DFT results

We ran r²SCAN on an O atom (bonded to 3 In and 1 Ga; 2.39 Å from the defect) at interstitial H (charge -1; as H on metal; nearest metals In at 1.8 Å, In at 2.0 Å, In at 2.1 Å, Ga at 3.2 Å and In at 3.5 Å) in a-InGaO (In:Ga = 2:1) (remark: such values missed their lab check; a learned potential made the glass; usually not the lowest form at this charge) and found that its oxygen-17 quadrupolar coupling C_Q is -2.53 MHz and its asymmetry parameter η of the electric field gradient tensor is 0.17.
We ran r²SCAN on an O atom (bonded to 3 In; to 4 In without the defect; 3.59 Å from the defect) at an O vacancy (charge 0; the missing O was bonded to 1 In and 2 Ga; nearest metals In at 1.7 Å, Ga at 1.8 Å, Ga at 2.8 Å, Ga at 3.1 Å and In at 3.3 Å) in amorphous In-Ga oxide (In:Ga = 1:2) (remark: such values missed their lab check; a learned potential made the glass; includes a lasting rearrangement of the glass) and found that its oxygen-17 quadrupolar coupling C_Q is 4.51 MHz and its asymmetry parameter η of the electric field gradient tensor is 0.74.
We ran r²SCAN on an O atom (bonded to 1 In, 1 Ga and 1 Zn; 3.23 Å from the defect) at an O vacancy holding one H (charge -1; as H on metal; the missing O was bonded to 1 In, 2 Ga and 1 Zn; nearest metals Ga at 1.6 Å, Ga at 1.8 Å, Zn at 2.5 Å, In at 2.8 Å and Ga at 3.3 Å) in In-Ga-Zn oxide (amorphous, 2:3:1 metal atomic ratio) (remark: such values missed their lab check; a learned potential made the glass; metals trap two of the electrons, and in HSE06 such forms are almost never as stable as charge +1) and found that its oxygen-17 quadrupolar coupling C_Q is 5.20 MHz and its asymmetry parameter η of the electric field gradient tensor is 0.24.
When an O atom (bonded to 4 In at 2.04 to 2.35 Å) in a-InZnO (In:Zn = 2:1) (undefected host, quenched structure no. 8) is calculated with r²SCAN (remark: such values missed their lab check; a learned potential made the glass), the oxygen-17 quadrupolar coupling C_Q is -1.87 MHz and the asymmetry parameter η of the electric field gradient tensor is 0.89.
When an O atom (bonded to 1 In and 2 Ga; to 1 In and 1 Ga without the defect; 2.79 Å from the defect) at an O vacancy (charge +2; the missing O was bonded to 4 Ga; nearest metals Ga at 2.2 Å, Ga at 2.3 Å, Ga at 3.1 Å, Ga at 3.1 Å and Ga at 3.1 Å) in a-InGaO (In:Ga = 1:5) is calculated with LAK on r2SCAN geometries (remark: such values missed their lab check; a learned potential made the glass; includes a lasting rearrangement of the glass), the oxygen-17 quadrupolar coupling C_Q is 6.24 MHz.
When an O atom (bonded to 1 Ga and 2 Zn; 2.88 Å from the defect) at an O vacancy (charge 0; the missing O was bonded to 1 Ga and 3 Zn; nearest metals Ga at 1.6 Å, Zn at 1.7 Å, Zn at 1.9 Å, Zn at 2.4 Å and Zn at 3.4 Å) in amorphous In-Ga-Zn oxide (In:Ga:Zn = 2:1:3) is calculated with LAK on r2SCAN geometries (remark: such values missed their lab check; a learned potential made the glass), the oxygen-17 quadrupolar coupling C_Q is 4.20 MHz.
When an O atom (bonded to 2 In, 1 Ga and 1 Zn; 3.38 Å from the defect) at interstitial H (charge -1; as a hydroxyl; nearest metals Zn at 2.6 Å, In at 2.8 Å, Ga at 2.8 Å, In at 2.8 Å and Zn at 2.9 Å) in In-Ga-Zn oxide (amorphous, 3:1:2 metal atomic ratio) is calculated with HSE06 on r2SCAN geometries (remark: such values missed their lab check; a learned potential made the glass; it may ionize in a larger cell; metals trap two of the electrons, and in HSE06 such forms are almost never as stable as charge +1), the oxygen-17 quadrupolar coupling C_Q is -1.74 MHz.
When an O atom (bonded to 1 Ga and 2 Zn; 3.15 Å from the defect) at an O vacancy holding one H (charge +1; as H on metal; the missing O was bonded to 1 Ga and 2 Zn; nearest metals Ga at 1.8 Å, Zn at 1.9 Å, Zn at 2.4 Å, Zn at 3.3 Å and Zn at 3.4 Å) in a-GaZnO (Ga:Zn = 1:2) is calculated with LAK on r2SCAN geometries (remark: such values missed their lab check; a learned potential made the glass), the oxygen-17 quadrupolar coupling C_Q is 4.79 MHz.